Computed values

WC gives Fe2CoNiPd4P4 [I-42m] (+4.5% shear strain between [100] and [001]) a theoretical band-gap energy of 0.00 eV.
r²SCAN predicts that ZnCd2Al3Bi3S3 [Cm] has a theoretical band-gap energy of 0.00 eV.
r²SCAN+D3(BJ) gives monoclinic Au2MgF8 [C2/m, No. 12] (-1.5% biaxial strain in the (001) plane) a theoretical band-gap energy of 2.18 eV.
HSE gives monoclinic MgBeSe2 [C2, No. 5] a theoretical band-gap energy of 3.72 eV.